DFT results

## CH3CC adsorbed on Si-terminated NbSi2(10-12)
rev-vdW-DF2 results
q_Bader(ads): -2.24 e
ΔWF on adsorption, 1.53 nm² per adsorbate: -0.21 eV
highest harmonic vibrational frequency of the adsorbate: 2994 1/cm

## water interstitial (H2O or 2 OH) in amorphous In-Ga-Zn oxide of atomic ratio In:Ga:Zn = 10:1:1, at a site beside a void where it rests at charge 0 as two hydroxyls, with O bonded to Zn at 2.11 Å, In at 2.16 Å, In at 2.26 Å, and O bonded to Zn at 2.10 Å, In at 2.14 Å, In at 2.39 Å, Fermi level at the conduction band minimum, against water vapour
HISS results
remark: a learned potential made the glass; not checked against measurements, and a related check on crystals missed; without dispersion; one site in one model
formation energy at charge 0: -1.13 eV

## am-InGaZnO4, O atom (bonded to 2 Ga and 2 Zn; 3.75 Å from the defect) at an O vacancy holding one H (charge -1; as H on metal; the missing O was bonded to 1 In, 1 Ga and 1 Zn; nearest metals In at 1.9 Å, Ga at 2.1 Å, Zn at 2.1 Å, Ga at 2.8 Å and Ga at 3.2 Å)
HSE06 on r²SCAN geometries results
remark: such values missed their lab check; a learned potential made the glass; it may ionize in a larger cell; metals trap two of the electrons, and in HSE06 such forms are almost never as stable as charge +1
¹⁷O NMR quadrupolar coupling parameter C_Q: -2.93 MHz

## pristine W(110), reaction Mo(cht)(CO)3 → C10H7MoO3* + H* (by C-H scission; Mo(cht)(CO)3 = tricarbonyl(cycloheptatriene)molybdenum) at a full inhibitor layer of acetic acid (bound by AcOH → C2H3O2* + ½ H2; 7.4 per nm²), less one molecule per cell,, 1.48 nm² cell, gas at 10 Pa
transition-state theory on r²SCAN+rVV10 results
remark: not checked against measurements; a lower path may exist; a product has no bond to the surface, and might desorb; with estimated vibrations
log10(net TOF / s⁻¹) at 150 °C, without competing reactions: -33.7
log10(net TOF / s⁻¹) at 250 °C, without competing reactions: -28.2
log10(net TOF / s⁻¹) at 350 °C, without competing reactions: -24.4

## amorphous Ga-Zn oxide (Ga:Zn = 5:1), O atom (bonded to 3 Ga; 3.40 Å from the defect) at an O vacancy (charge 0; the missing O was bonded to 2 Ga and 1 Zn; nearest metals Ga at 1.6 Å, Ga at 1.8 Å, Zn at 2.5 Å, Ga at 3.0 Å and Ga at 3.3 Å)
HSE06 on r²SCAN geometries results
remark: such values missed their lab check; a learned potential made the glass
¹⁷O NMR quadrupolar coupling parameter C_Q: 5.78 MHz

## pristine Ru(0001), reaction Hf(NMe2)4 → C8H23HfN4* + H* (by C-H scission; Hf(NMe2)4 = tetrakis(dimethylamido)hafnium) at a full inhibitor layer of acetic acid (bound by AcOH → C2H3O2* + ½ H2; 7.6 per nm²), 1.57 nm² cell, gas at 10 Pa
transition-state theory on optB88-vdW//r²SCAN+rVV10 results
remark: not checked against measurements; a higher saddle may lie on the way; a product has no bond to the surface, and might desorb; assumes that the H is carried off; the inhibitors move aside, over an unknown barrier; with estimated vibrations
log10(net TOF / s⁻¹) at 150 °C, without competing reactions: -31.4
log10(net TOF / s⁻¹) at 250 °C, without competing reactions: -26.7
log10(net TOF / s⁻¹) at 350 °C, without competing reactions: -23.5

## amorphous In-Ga-Zn oxide (In:Ga:Zn = 1:3:2), metal with the most spin at an O vacancy (charge +1)
HSE06 on r²SCAN geometries results
remark: not checked against measurements; a learned potential made the glass; this method's Ga and In couplings were 30 to 70% too small in two measured radicals; the isotropic part lacks core polarization; such forms are almost never the stable ones; some sites may ionize in a larger cell
isotropic ⁶⁹Ga hyperfine coupling (mean over 25 sites where that is Ga): 1673 MHz
isotropic ⁶⁹Ga hyperfine coupling (lowest of 25 sites where that is Ga): 679 MHz
isotropic ⁶⁹Ga hyperfine coupling (highest of 25 sites where that is Ga): 3077 MHz
scatter (1σ) of the isotropic ⁶⁹Ga hyperfine coupling (over 25 sites where that is Ga): 742 MHz

## TaAs (I41md), free-standing 1.17 nm thick (001) film, 8 atomic layers, unlike faces with the top one Ta-terminated
RPBE on rescaled r²SCAN geometries results
remark: this method missed its lab check on elements' work functions
electron work function W, mean of the top and bottom sides: 4.44 eV

## bare Mo(110), surface Mo atom (bonded to H and 10 Mo; level with the adsorbate-free surface's top heavy atom; one of 4 alike) beside reacted H2Se (split into Se (on Mo) and 2 × H (on Mo)), coverage 0.89 per nm²
r²SCAN+rVV10 results
remark: other products may be lower
Mo-H bond distance: 1.92 Å
length of the shortest molybdenum–molybdenum bond: 2.65 Å
largest bond length d(Mo–Mo): 3.14 Å

## Pca2_1 ZrO2 with 12.5 cat.% Y filling consecutive cation layers one by one along the a axis and compensating V_O on 3.12% of O sites, stress-free, Zr28Y4O62 cell, uniform polarization reversal with the polar and spacer layers swapping roles
DFT (LDA) results
remark: not checked against measurements; the polar phase is strongly distorted
ferroelectric switching energy barrier: 39.0 meV per formula unit
energy difference between the reversed and initial states at fixed dopant positions: 36.0 meV per formula unit
½ΔP on switching, c-axis component: 38.9 μC cm⁻²

## β-ZrF4(100), reaction Zr* + 4 F* + 4 HI(g) → Zr vacancy + ZrI4(g) + 4 HF(g) at a top Zr atom (originally bonded to 6 F), 1.54 nm² cell
ωB97M-V//r²SCAN+rVV10 results
remark: r2SCAN+rVV10 missed its lab check on which materials etch
ΔE_rxn per atom removed (overall reaction): 4.87 eV

## Sr2Pb3 (#127), r2SCAN structure
DFT-HSE06 results
mean Fermi velocity v_F: 7.47 ×10⁵ m/s

## the gas-phase oxidative addition Ir(MeCp) + HCl → IrH(MeCp)Cl
ωB97X-D3(BJ) results
298 K reaction entropy at 1 bar: -159.0 J/(mol K)
ZPE correction to ΔH_rxn: 12.2 kJ mol⁻¹

## Dy-substituted wurtzite GaN (25% cation-site substitution), stress-free, one quasi-random Ga36Dy12N48 cell
DFT-r2SCAN results
remark: not checked against measurements
piezoelectric coupling coefficient k_t^2: 6.5 %

## F occupying the oxygen site in a-Ga2O3, at an O site originally bonded to Ga at 1.79 Å, Ga at 1.86 Å, Ga at 1.98 Å, Fermi level at the conduction band minimum, against ½F2 and ½O2
DD-PBE0 results
remark: a learned potential made the glass; not checked against measurements; one site in one model
formation energy at charge +1: 0.86 eV

## the aqueous equilibrium C4H4O4 ⇌ C4H3O4⁻ + H⁺, ligand, in any protonation state: maleate
LC-ωPBE-D3(BJ)/SMD//B3LYP-D4 with no outer waters and a literature proton hydration energy results
remark: the same calculation in ωB97M-V/SMD missed its lab check; the method's mean absolute error on like measurements is 3.8 log units
acid dissociation constant (pKa) at 25 °C: 5.1

## silanol-terminated α-cristobalite SiO2(101) (4.9 single silanols/nm²) with 1.2 OH/nm² replaced by F, reaction OH(surface) + 1/2 F2(g) → F(surface) + 1/2 O2(g) + 1/2 H2(g), 1.63 nm² cell
HSE06//r²SCAN+rVV10 results
remark: not checked against measurements
coverage-averaged reaction energy, 0 → this coverage: -0.67 eV

## interstitial H in amorphous In-Zn-O with an In/Zn atomic ratio of 1/2
HISS results
remark: a learned potential made the glass; not checked against measurements; leaves out levels buried in the valence band; some of its traps are shallow in r2SCAN, and may ionise in a larger cell
standard deviation over sites of the filled Kohn-Sham defect level (charge -1, as a hydroxyl beside two trapped electrons): 0.54 eV

## 2-atom Au nucleus on an Ag(111) substrate, lowest heaped or upright form
r²SCAN+rVV10 results
shortest Au-Au internuclear distance in the cluster: 2.52 Å
minimum distance to surface Ag atoms: 2.70 Å
total Bader charge of the cluster: -0.39 e
net Hirshfeld spin moment of the cluster: 0.0 μB
adhesion energy of the cluster to the support, without cluster relaxation energy (positive = attractive): 2.50 eV

## Zr2Al2O7 in non-crystalline form, reaction Al-O + H2O → Al-OH + H-O of one molecule with one Al-O bond, at one 1.82 Å bond picked as typical, with the attacked Al bonded to 5 O, and the leaving O to 1 Al and 2 Zr at angles of 108° and 136° to the bond
r²SCAN+rVV10 results
remark: not checked against measurements; a learned potential made the glass; other bonds change too; the search is unsure in glasses with a metal
encounter complex energy relative to the infinitely separated molecule and glass: 1.09 eV

## the aqueous cleavage of the Si-O bond of Si(OSiH3)2(OH)-OSiH3 (a cluster model of SiO2) by OH⁻, 3 further explicit waters, etchant at 1 mol/L, associative path
PBE0-D3(BJ)/SMD//B3LYP-D4 results
remark: this method missed its lab check
largest free energy barrier at 25 °C measured from the reactants or any preceding minimum: 75.4 kJ mol⁻¹
base-10 logarithm of the per-bond Eyring rate in s⁻¹ at 25 °C and an etchant concentration of 1 mol L⁻¹: -0.4

## cyclo[SiSiSi] surface species on rhodium (111)
rev-vdW-DF2 results
remark: an adsorbate's atoms are at most weakly bonded to each other
q_Bader(ads): 1.98 e
ΔWF on adsorption, 1.01 nm² per adsorbate: -0.23 eV
highest harmonic vibrational frequency of the adsorbate: 313 1/cm

## Ta5N6 (#193), Al_i diffusion
HSE06 on r²SCAN geometries results
remark: not checked against measurements; a lower path may be missing; a hybrid on so coarse a k-mesh is unreliable in a metal
E_m in the (001) plane: 3.58 eV

## otherwise clean Si (001)-2×1 surface with −3.0% in-plane lattice strain, reaction SiH2Cl* → SiH2* + Cl* (decomposition of an adsorbed fragment; the group's Cl moves to a surface Si atom that is three or more bonds from its site, and its Si atom bonds to a surface Si atom that is two bonds from its site) at the two atoms of one dimer (Si-SiH2Cl and Si-Cl), 2.22 nm² cell
HSE06-D3(BJ)//r²SCAN+rVV10 results
remark: not checked against measurements; a state with two lone dangling bonds may have a lower, spin-polarized form
net energy change on reaction, ΔE: -0.52 eV

## PdPb2 (#140), r2SCAN structure
PBEsol + Boltzmann transport with a constant mean free path results
remark: the same calculation in r2SCAN missed its lab check; a component's sign depends on the scattering that is assumed
low-field ordinary Hall constant at 295 K for a field applied along the a direction (positive if hole-like): -0.948 ×10⁻¹⁰ m³/C
ordinary Hall resistivity per unit field ρ_H/B at 295 K for weak B along c (negative for electron-like conduction): -2.66 ×10⁻¹⁰ m³/C
ordinary Hall effect (OHE) coefficient averaged over orientations at 295 K (weak field, negative for electrons): -1.52 ×10⁻¹⁰ m³/C

## aqueous [RuF(OH)4(H2O)]²⁻, octahedral, doublet
B3LYP-D4/C-PCM with no outer waters results
bond length r(O-H) at the H bearing the most positive charge: 0.972 Å
ZPE correction: 202.9 kJ mol⁻¹
coordination number of Ru: 6

## amorphous Si3N4 with 4.3 NH2 and 4.3 NH per nm², MoCl5 adsorbed on a full inhibitor layer of dichlorodimethylsilane (bound by SiMe2Cl2 + H* → SiC2H6Cl* + HCl; 2.6 per nm²), less one molecule per cell,, 1.16 nm² cell, gas at 10 Pa
transition-state theory on HSE06-D3(BJ)//r²SCAN+rVV10 results
remark: not checked against measurements; one patch of a glass that a learned potential made; the slab has a lower form; with estimated vibrations
log₁₀ of the equilibrium fractional surface coverage of the undissociated molecule at 400 °C, reactions excluded: -4.7

## 3C-silicon carbide, Mo-on-Si substitution (Mo_Si)
DD-RSH-CAM results
highest thermodynamically stable charge state: 2 e
lowest stable charge state: 0.00 e

## tetragonal BaTiO3 (P4mm), N on O's site, on the 2c site with 2 Ti neighbours at a mean 1.99 Å
DFT-r2SCAN results
remark: the perfect host is probably unstable at 0 K; this charge state isn't settled
nearest-neighbour N–O distance, charge state +3: 1.43 Å
displacement of N from the lattice site in charge state +3: 1.41 Å

## zinc blende gallium arsenide (#216), pair made of a B-on-Ga substitution and an As vacancy (B_Ga–V_As), in its lowest form at each charge
DFT-HSE06 results
remark: an unsure charge correction
trace of the relaxation volume tensor for q = +3, E_F at the VBM: 8.2 Å^3
defect relaxation volume in charge state +3 at E_F = E_CBM: 64.5 Å^3

## reaction [Ga(H2O)6]³⁺ + C4H4O6²⁻ ⇌ [Ga(C4H4O6)(H2O)4]⁺ + 2 H2O in aqueous solution, ligand, in any protonation state: L-tartrate
ωB97M-V/C-PCM//B3LYP-D4 with no outer waters results
remark: the same calculation in ωB97M-V/SMD missed its lab check
log K for binding at 25 °C: 32.7

## Sc2MgGa2 (#127), r2SCAN structure
r²SCAN + SOC + Boltzmann transport with a constant mean free path results
remark: not checked against measurements
orbital magnetoresistance with the field perpendicular to the current (three-axis average, field × mean free path = 100 T nm): 2.6 %
orbital magnetoresistance with the field perpendicular to the current (three-axis average, field × mean free path = 1000 T nm): 60 %
orbital magnetoresistance with field parallel to current (average of three axes, B times mean free path = 100 T nm): 1.1 %
orbital magnetoresistance with field parallel to current (average of three axes, B times mean free path = 1000 T nm): 18 %